First-principles data

| crystal | system | theory | remark | result |
|---|---|---|---|---|
| a-InGaZnO (In:Ga:Zn = 3:2:1) | Ga atom (neighbours O at 1.80, 1.85, 1.87 and 1.93 Å; nearest metal In at 3.11 Å; 2.45 Å from the defect) at interstitial H (charge +1; as a hydroxyl; nearest metals Ga at 2.4 Å, Zn at 2.7 Å, In at 2.7 Å, Ga at 2.8 Å and In at 3.2 Å) | r2SCAN ΔSCF | not checked against measurements; a learned potential made the glass; without the cell's charged background, about 0.2 eV higher per unit of positive charge | Ga 2p core-level binding energy shift relative to the Ga average in the defect-free film 0.42 eV |
| amorphous Ga-Zn mixed oxide with a molar Ga-to-Zn ratio of 1:2 | nearest metal to an H on metal at an O vacancy holding two H (charge 0) | HSE06 ΔSCF on r2SCAN geometries | not checked against measurements; a learned potential made the glass; some sites include a lasting rearrangement of the glass | Ga 2p BE shift vs. the defect-free film's Ga mean (average of 7 Ga sites) 0.04 eV; min. ΔBE(Ga 2p) (7 Ga sites, vs. mean Ga BE of the defect-free film) -0.23 eV; Ga 2p core-level binding energy shift relative to the Ga average in the defect-free film (maximum over 7 sites where the atom is Ga) 0.58 eV; 1σ width of the Ga 2p core-level shift (CLS) distribution for the 7 sites where that species is Ga 0.26 eV; Zn 2p BE shift vs. the defect-free film's Zn mean (average of 7 Zn sites) 0.16 eV; min. ΔBE(Zn 2p) (7 Zn sites, vs. mean Zn BE of the defect-free film) -0.45 eV |
| amorphous Ga-Zn oxide (Ga:Zn = 1:5) | Ga atom (with a share of the trapped electrons; neighbours O at 1.87, 1.88 and 1.94 Å; nearest metal Zn at 2.44 Å; 1.55 Å from the defect) at an O vacancy (charge 0; the missing O was bonded to 1 Ga and 3 Zn; nearest metals Ga at 1.5 Å, Zn at 1.6 Å, Zn at 2.7 Å, Zn at 2.8 Å and Zn at 3.1 Å) | HSE06 ΔSCF on r2SCAN geometries | not checked against measurements; a learned potential made the glass | Ga 2p core-level binding energy shift relative to the Ga average in the defect-free film -0.90 eV |
| amorphous Al2O3/amorphous InGaZnO4 heterostructure | Ga atom (bonded to 4 O at 1.82 to 1.87 Å; 1.8 Å from the defect's centre; 2.5 Å into the amorphous InGaZnO4 from the interface) at an O vacancy (charge +2; 3.9 Å into the amorphous InGaZnO4 from the interface) in a stack | HSE06 ΔSCF | atoms' shifts narrowly missed their lab check; one small model of the interface; includes a wider rearrangement of the stack; an unsure alignment | Ga 2p core-level shift relative to the same atom in the defect-free structure 0.03 eV |